First-principles data

| formula | symmetry | theory | isochoric specific heat at 298 K [J/(g K)] |
|---|---|---|---|
| Zn3(AsO4)2 | P2_1/c | r2SCAN | 0.508 |
| Zn2FeSbO6 | R3 | r2SCAN+U | 0.476 |
| Ba2Sr2Y2Cu6O13 | Fmm2 | r2SCAN | 0.432 |
| UOBr3 | P4_2/mnm | r2SCAN+rVV10 | 0.237 |
| MgSnN2 | I-42d | r2SCAN | 0.425 |
| orthorhombic ZnSb | Pbca | r2SCAN | 0.258 |
| rhombohedral CsGeBr3 | R3m | r2SCAN+rVV10 | 0.275 |
| GeBr2F10 | P2_1/c | r2SCAN+rVV10 | 0.628 |
| HTB-FeF3 | Cmcm | r2SCAN+U | 0.732 |
| GdMoO4Br | P-1 | r2SCAN | 0.350 |
| CaV2O4 | C2221 | r2SCAN+U | 0.647 |
| Mg2ZnO3 | P-3m1 | r2SCAN | 0.715 |
| RbVBr3 | P6_3cm | r2SCAN+U+rVV10 | 0.321 |
| SmBr3 | Cmcm | r2SCAN+rVV10 | 0.249 |
| GaPSe2S2 | P1 | r2SCAN+rVV10 | 0.408 |
| NaFe3(SO4)2(OH)6 | C2 | r2SCAN+U | 0.799 |